| crystal | space group | system | functional | remark | result |
|---|---|---|---|---|---|
| HfSSe | P-3m1, trigonal | neutral vacancy on the S sublattice, calculated in a cell of 24 atoms | PBE+D3(BJ) | doubtful: the moment doesn't fit the electron count, so bands are partly filled on this k-mesh | net spin magnetization integrated over the cell 1.627 μ_B; largest atomic spin magnetic moment 0.228 μ_B |
| VNbSe₂S₂ | P3m1, trigonal | Br on the Se site (next to 3 Nb), 1/8 substitution | rev-vdW-DF2 | doubtful | net spin magnetization integrated over the cell 2.579 μ_B |
| Hg₃S₂Se | C2, monoclinic | Bi on the S site, 1/8 substitution | PBE+D3(BJ) | doubtful: the moment doesn't fit the electron count, so bands are partly filled on this k-mesh | net spin magnetization integrated over the cell 0.746 μ_B; largest atomic spin magnetic moment 0.187 μ_B |
| CaMgF₄ | P4/mmm, tetragonal | Ag on the Ca site, 1/4 substitution | DFT (PBEsol) | - | net spin magnetization integrated over the cell 1 μ_B; largest atomic spin magnetic moment 0.558 μ_B |
| CuCrS₂ | R3m, rhombohedral | Ni on the Cu site, 1/7 substitution | DFT (PBE) | - | net spin magnetization integrated over the cell 20 μ_B; largest atomic spin magnetic moment 3.180 μ_B |
| GaTe | - | Sb on the Te site in a sheet, 1/18 substitution | PBE+D3 | doubtful: the moment doesn't fit the electron count, so bands are partly filled on this k-mesh | net spin magnetization integrated over the cell 0.502 μ_B; largest atomic spin magnetic moment 0.169 μ_B |
| SnGe7Si4 | P3m1 | neutral Ge vacancy (site 2 of 7), 36-atom cell | BLYP | - | net spin magnetization integrated over the cell 0.021 μ_B; largest atomic spin magnetic moment 0.002 μ_B |
| t-ZrO₂ | - | N on the O site, 25% N substitution | revPBE | - | net spin magnetization integrated over the cell 1 μ_B; largest atomic spin magnetic moment 0.654 μ_B |
| SnPtS₄ | P-3m1, trigonal | As on the S site (next to 3 Pt), 1/16 substitution | r2SCAN+rVV10 | - | net spin magnetization integrated over the cell 0.938 μ_B; largest atomic spin magnetic moment 0.174 μ_B |
| SnGeS₂ | - | Al on the Sn site in a sheet, 25% Al substitution | DFT (LDA) | - | net spin magnetization integrated over the cell 1 μ_B; largest atomic spin magnetic moment 0.531 μ_B |
| GeSi₅N₈ | I-4, tetragonal | Bi on the Si site (site 2 of 2), 1/10 substitution | DFT (LDA) | doubtful | net spin magnetization integrated over the cell 0.387 μ_B; largest atomic spin magnetic moment 0.053 μ_B |
| HfZr₃O₈ | P-4m2, tetragonal | Nb on the Zr site (site 2 of 2), 1/12 substitution | DFT (PBEsol) | - | net spin magnetization integrated over the cell 1 μ_B |
| 2H-CrSe₂ | - | neutral vacancy on the Cr sublattice, (0001)-oriented, in-plane biaxial strain of +1%, supercell size 24 atoms | rev-vdW-DF2 | doubtful: the moment doesn't fit the electron count, so bands are partly filled on this k-mesh | net spin magnetization integrated over the cell 2.932 μ_B; largest atomic spin magnetic moment 1.049 μ_B |
| LaY₂LuO₆ | P3m1, trigonal | Mg on the Lu site, 1/4 substitution | DFT (r2SCAN) | - | net spin magnetization integrated over the cell 1 μ_B; largest atomic spin magnetic moment 0.185 μ_B |
| WSSe | P-6m2, hexagonal | Bi on the Se site, 1/8 substitution | DFT (PBE) | doubtful: the moment doesn't fit the electron count, so bands are partly filled on this k-mesh | net spin magnetization integrated over the cell 0.549 μ_B; largest atomic spin magnetic moment 0.106 μ_B |
| WMoSTe₃ | P-3m1, trigonal | Bi on the Te site (site 1 of 3), 1/18 substitution | r2SCAN+rVV10 | doubtful | net spin magnetization integrated over the cell 0.250 μ_B; largest atomic spin magnetic moment 0.039 μ_B |